Calculated properties

crystal  symmetry  functional  crystallographic density Dx [g/cm^3]  energy relative to competing phases [meV atom⁻¹]
monoclinic CaV2O6 (calcium metavanadate)  C2/m  r²SCAN+U  3.10  -11